Compound & Symmetry & Theory & Result \\
\hline
Pd-Au-Zn compound Pd$_{2}$Au$_{8}$Zn & C2/m, no. 12 & DFT-r2SCAN & nearest-neighbour bond length d(Au–Zn) 2.81 Å; nearest-neighbour bond length d(Pd–Au) 2.83 Å; smallest gold–gold separation d$_{min}$ 2.84 Å \\
cesium manganese oxide Cs$_{3}$MnO$_{4}$ & Imm2, no. 44 & r2SCAN+U & nearest-neighbour bond length d(Mn–O) 1.70 Å; nearest-neighbour bond length d(Cs–O) 2.76 Å \\
Sr-Au-In compound SrAuIn$_{4}$ & Cmcm, no. 63 & DFT-r2SCAN & nearest-neighbour bond length d(Au–In) 2.79 Å; smallest indium–indium separation d$_{min}$ 3.06 Å; nearest-neighbour bond length d(Sr–In) 3.27 Å \\
GdFe$_{2}$GeP & I4mm, no. 107 & DFT-r2SCAN & nearest-neighbour bond length d(Fe–P) 2.28 Å; nearest-neighbour bond length d(Fe–Ge) 2.40 Å; nearest-neighbour bond length d(Gd–P) 3.06 Å \\